Calculated properties

| Crystal | Space group | System | Theory | Remark | Result | observed |
|---|---|---|---|---|---|---|
| amorphous InGaZnO4 of low density (5.24 g/cm³) | - | Zn atom (neighbours O at 1.93, 1.96 and 2.00 Å; H at 1.62 Å; nearest metal Ga at 2.95 Å; 1.62 Å from the defect) at an O vacancy holding one H (charge +1; as H on metal; the missing O was bonded to 1 Ga and 2 Zn; nearest metals Ga at 1.6 Å, Zn at 2.0 Å, Zn at 2.1 Å, Zn at 3.4 Å and Ga at 3.6 Å) | LAK on r2SCAN geometries | such values missed their lab check; a learned potential made the glass | ⁶⁷Zn quadrupolar coupling constant C_Q -12.9 MHz; quadrupole asymmetry parameter η 0.61 | - |
| amorphous carbon-doped silicon oxide (SiCOH) with a methyl/Si molar ratio of unity (represented by Si22C22O33H66) | - | reaction Si-O + NH3 → Si-NH2 + H-O of one molecule with one Si-O bond, at one 1.62 Å bond picked as typical, with the attacked Si bonded to 3 O and 1 C, and the leaving O to 2 Si at an angle of 150° to the bond | r2SCAN+rVV10 | not checked against measurements; the glass is a bond-switching model | pre-reaction complex (PRC) formation energy from the free gas molecule and the empty glass host -0.22 eV | - |
| Ru(tmm)(CO)3 adsorbed on Ru(0001) precovered with 5.0 O per nm² | - | 1.59 nm² cell, tmm: trimethylenemethane | rev-vdW-DF2 | - | nearest-neighbor distance from adsorbate Ru to surface Ru 2.71 angstrom; closest C(ads)–Ru(surf) contact 1.99 angstrom; longest Ru–C bond in the adsorbed species 2.24 angstrom; longest C–C bond in the adsorbed species 1.49 angstrom; longest C–O bond in the adsorbed species 1.21 angstrom | - |
| Al | Fm-3m | (775) surface, unreconstructed, vicinal to (111) | DFT (PBEsol) | not checked against measurements | work function φ 4.11 eV | Al (α-Al, fcc, Fm-3m): work function = 4.28 eV |
| interstitial H near the SiO2/Si0.75Ge0.25(110) interface, with Si0.75Ge0.25 strained to match Si | - | 0.6 Å into the Si0.75Ge0.25 from interface 2, bonded to 1 O at charge +1, bonded to 1 Si at charge -1 | DFT (r2SCAN) | one site in one model; shallow levels aren't counted; its depth differs with its charge | thermodynamically stable charge state for E_F at the Si0.75Ge0.25 valence band maximum 1 e; stable charge q at the Si0.75Ge0.25 conduction-band edge Fermi level position -1 e | - |
| amorphous SiO2 with 4.1 OH/nm² | - | reaction O-H* + O-Ru(EtCp)* → (O)2Ru* + EtCpH (later ligand exchange; following O-H* + Ru(EtCp)(dmpd) → O-Ru(EtCp)* + Hdmpd; the grafted Ru is bonded to one O and one OH of the surface; dmpd = 2,4-dimethylpentadienyl), 1.45 nm² cell | transition-state theory on RPBE//r2SCAN+rVV10 | r2SCAN+rVV10 missed its lab check on barriers; a spin crossing wasn't calculated; may be largely strain; one patch of a glass that a learned potential made; the products lie above the transition state | log10 k (k in s⁻¹) at 100 °C 0.4; log10 k (k in s⁻¹) at 200 °C 3.0; log10 k (k in s⁻¹) at 300 °C 4.7; log10 k (k in s⁻¹) at 400 °C 5.9 | - |
| Al,Ti-codoped polar orthorhombic (Pca2_1) Hf0.5Zr0.5O2 with Al on 12.5% and Ti on 6.25% of the cation sites and compensating vacancies on 3.12% of the O sites | - | stress-free, one quasi-random Hf13Zr13Al4Ti2O62 cell | r2SCAN+rVV10 | a more distorted form of the stress-free polar phase is lower | effective coordination number of Al 4.9; mean bond length at Al sites 1.867 angstrom; effective coordination number of Hf 6.1; mean bond length at Hf sites 2.098 angstrom; effective coordination number of Zr 6.5; mean bond length at Zr sites 2.136 angstrom | - |
| penetration of atomic hydrogen into the silicon-terminated (111) surface of C54-phase TiSi2 | - | axes a < b < c, 1.5 H atoms/nm², from its most stable site up to 2.15 Å deep to that 2.15 to 4.3 Å deep | r2SCAN+rVV10 on rescaled rev-vdW-DF2 geometries | not checked against measurements; the clean surface is partly reconstructed | overall electronic energy barrier (w/o ZPVE) 0.54 eV | - |